DFT results

Q: What does r2SCAN+U give for Cu2RhTeO6 (P-1)?
A: The E$_{form}$ is -0.89 eV atom⁻¹.

Task: estimate the r2SCAN result for LaIr4Sn6 (I-42m).
Answer: closest Ir–Sn contact distance 2.60 Å and closest La–Ir contact distance 3.24 Å

Task: estimate the r2SCAN result for ZrNbW (Imma, no. 74).
Answer: magnitude of C$_Q$(Nb) 29.8 MHz, highest-frequency Nb NQR line 4.80 MHz, electric field gradient V$_{zz}$ at W 9.94 ×10²¹ V/m² and EFG asymmetry parameter η at the W site 0.83

Q: What does r2SCAN give for Sr$_2$Pt(OH)$_8$ (P2$_1$/c, no. 14)?
A: The B$_0$ is 59 GPa.

Q: What does r2SCAN give for Y$_6$NiAl$_2$ (P$\bar{6}$2m, no. 189)?
A: The site-projected magnetic moment of Ni is 0.12 μ_B and the site-projected magnetic moment of Al is -0.10 μ_B.

Q: What does r2SCAN give for BiCrO$_4$Cl (C2/m, no. 12)?
A: The energy separation ΔE to the next valence band is 0.25 eV.

Task: estimate the r2SCAN result for PtAlO4 (I41md).
Answer: magnetization 0.20 T and spin polarization at E$_F$ -67 %

Task: estimate the r2SCAN result for ZrPd$_4$Zn$_2$Ga (P4/mmm, no. 123).
Answer: average volume per atom 15.2 A^3/atom

Q: What does r2SCAN with spin–orbit coupling give for NaNbSe2 (P63/mmc)?
A: The magnitude of the valence-band spin splitting is 0.00 meV, the valence-band linear Rashba/Dresselhaus spin-splitting coefficient is 0.00 eV Å, the conduction band spin-splitting energy is 0.00 meV and the k-linear conduction-band spin-splitting coefficient is 0.00 eV Å.

Q: What does r2SCAN give for HfRu$_6$Al$_5$ (Immm, no. 71)?
A: The average volume per atom is 13.9 A^3/atom.

Q: What does r2SCAN give for La$_3$ZnAl (Cmcm, no. 63)?
A: The electric field gradient V$_{zz}$ at Zn is -0.70 ×10²¹ V/m², the EFG asymmetry parameter η at the Zn site is 0.06, the magnitude of C$_Q$(Zn) is 2.08 MHz, the highest-frequency Zn NQR line is 0.622 MHz, the electric field gradient V$_{zz}$ at Al is -0.10 ×10²¹ V/m² and the EFG asymmetry parameter η at the Al site is 0.83.

Q: What does r2SCAN+U give for Pr2CoPtO6 (P21/c) (remark: 4f levels left out)?
A: The E_above_hull is 0.0 meV per atom, the density is 8.41 g/cm3, the total magnetization excluding 4f moments is 0.00 μB per formula unit and the formation energy E$_f$ calculated with spin–orbit coupling (SOC) is -2.407 eV atom⁻¹.

Task: estimate the r2SCAN result for ZrTi$_2$Ni$_2$Pd$_2$As$_4$ (Pm, no. 6).
Answer: E$_{form}$ -0.78 eV atom⁻¹

Q: What does r2SCAN give for monoclinic Tl₂Cu₃RuF₁₂ (C2/m, #12)?
A: The closest Cu–F contact distance is 1.89 Å, the closest Ru–F contact distance is 1.92 Å and the closest Tl–F contact distance is 2.81 Å.

Q: What does r2SCAN+U give for MnSb2O6Se (C2/c)?
A: The B$_0$ is 36 GPa.

Q: What does r2SCAN give for 6H-perovskite Ba$_3$BiRu$_2$O$_9$?
A: The avg. Bader charge (Ba) is 1.62 e, the avg. Bader charge (Bi) is 2.02 e, the avg. Bader charge (Ru) is 1.92 e and the avg. Bader charge (O) is -1.19 e.